Calculated properties

rev-vdW-DF2 predicts that a neutral vacancy on the O sublattice (3-fold site) in KHfO$_{3}$ (C2/m, monoclinic) (40-atom host supercell, chemical potentials taken from the elemental phases) (remark: doubtful: it includes the strain energy of another functional's geometry) has a formation energy of 6.92 eV. optPBE-vdW gives a neutral vacancy on the Mo sublattice (site 3 of 4) in NbMo$_{15}$ (Pm$\bar{3}$m, cubic) (32-atom simulation cell, Mo-rich chemical potentials) (remark: doubtful: it includes the strain energy of another functional's geometry) a formation energy of 2.95 eV. r²SCAN+D3(BJ)-ATM gives neutral Y on the Sc site (site 1 of 2) in YSc$_{7}$N$_{8}$ (Fm$\bar{3}$m, cubic) (32-atom host supercell, chemical potentials taken from the elemental phases) a formation energy of 0.86 eV. r²SCAN+SOC predicts that a neutral Zr-on-Hf antisite in HfZr3CN3 (P4mm) (32-atom cell, from the pure elements) (remark: doubtful: it includes the strain energy of another functional's geometry) has a formation energy of -0.11 eV. LDA predicts that a neutral vacancy on the Zn sublattice (site 2 of 2) in Ca$_{4}$Zn$_{3}$In (I4/mmm, tetragonal) (32-atom host supercell, chemical potentials taken from the elemental phases) (remark: doubtful: it includes the strain energy of another functional's geometry) has a formation energy of 0.72 eV. r²SCAN predicts that neutral Ni on the vanadium site in NiV$_{2}$F$_{12}$ (P$\bar{1}$, triclinic) (45-atom host supercell, chemical potentials taken from the elemental phases) (remark: doubtful: it includes the strain energy of another functional's geometry) has a formation energy of 9.18 eV. r²SCAN predicts that neutral Ni on the S site (4-fold site) in Ni$_{4}$AuS$_{8}$ (F$\bar{4}$3m, cubic) (26-atom host supercell, chemical potentials taken from the elemental phases) has a formation energy of 1.64 eV. OFR2 gives a neutral He interstitial in In3Sn3Se8 (R-3m) (28-atom cell, from the pure elements) (remark: doubtful: it includes the strain energy of another functional's geometry) a formation energy of 0.20 eV.